First-principles data

At the DFT-HSE06 level, K2CdBr2Cl2 in #12 (-0.75% biaxial strain in the (001) plane) shows a calculated smallest direct gap of 4.752 eV, an energy relative to the unstrained cell of 0.270 meV/atom and a mean in-plane stress, positive in tension of -0.186 GPa.
According to RS-DDH, MgCdSSe in #25 has a calculated smallest direct gap of 2.867 eV.
According to DFT-HSE06, Pb5Au2O8 in I4/mmm has a calculated smallest direct gap of 0.631 eV.
According to DFT-HSE06, Cd5SSe3Te in #160 (-1.2% uniaxial strain along [11-20]) has a calculated smallest direct gap of 0.737 eV, an energy relative to the unstrained cell of 0.630 meV/atom and a uniaxial stress, positive in tension of -0.573 GPa.